First-principles data

With r2SCAN meta-GGA, we obtain for orthorhombic La3Cu2Au3 in Cmcm an electric field gradient (EFG) V_zz at copper nuclei of 5.86 ×10²¹ V/m², a Cu quadrupolar asymmetry parameter η_Q of 0.09, an absolute value of the nuclear quadrupole coupling constant of copper of 31.2 MHz and a highest Cu NQR frequency of 15.6 MHz.
Calculations on trigonal La3Cu2Ag in P-3m1 with r2SCAN meta-GGA yield a hyperbolic spectral bandwidth Δ(ħω) of 0.00 eV and an interband ε_2 averaged over 800–2500 nm of 22.
Calculations on hexagonal Ti4GaGeN2 in P-6m2 with r2SCAN meta-GGA yield an average volume per atom of 12.8 Å3/atom.
Calculations on orthorhombic ZrTi2S in Cmcm with r2SCAN meta-GGA (remark: metallic, and in good metals electrons carry most of the heat) yield a K/G of 1.69, a longitudinal sound velocity of 6.84 km/s, a speed of sound (transverse waves) of 3.94 km/s, a mean acoustic wave velocity of 4.37 km/s, a Debye temperature (Θ_D) of 513 K and a minimum lattice contribution to the thermal conductivity of 1.3 W/mK.
With r2SCAN+SOC, we obtain for orthorhombic CsRbPtSe2 in Imm2 a r2SCAN band gap with spin-orbit coupling of 1.24 eV.
Calculations on monoclinic PdCu4Au in P21/m with r2SCAN meta-GGA yield a DOS(E_F) (with SOC) of 0.27 per eV per atom.
Calculations on monoclinic NaTlRuBr6 in C2 with r2SCAN+rVV10 yield an energy above the ground-state hull of 71 meV/atom, a cohesive energy of 2.88 eV/atom, a mass per unit volume of 4.72 g/cc and a ΔE_f with SOC of -0.744 eV/atom.
With r2SCAN meta-GGA, we obtain for trigonal Li2Ta2O3F6 in P3121 a number of 5d electrons per tantalum atom in filled states of 2.2, a Ta 5d-band center vs. VBM (occupied states) of -3.68 eV, a number of 2p electrons per oxygen atom in filled states of 4.8, an O 2p-band center vs. VBM (occupied states) of -1.96 eV, a number of 2p electrons per fluorine atom in filled states of 5.6 and a F 2p-band center vs. VBM (occupied states) of -2.78 eV.
Calculations on trigonal Cs2GdYTe4 in P-3m1 with r2SCAN+rVV10 yield a basal-plane hole effective mass of 0.48 m_0.
Calculations on tetragonal MgAl in I41/a with r2SCAN meta-GGA yield an average volume per atom of 20.1 Å3/atom.
With r2SCAN+rVV10, we obtain for trigonal Rb2GdYS4 in P-3m1 a largest sphere-integrated spin magnetic moment of 6.97 Bohr magnetons.
Calculations on CaAu5In in I-4m2 with r2SCAN meta-GGA yield a reflectivity at 450 nm of 57 %, a reflectivity at 550 nm of 69 %, a reflectivity at 633 nm of 68 % and a reflectivity at 650 nm of 67 %.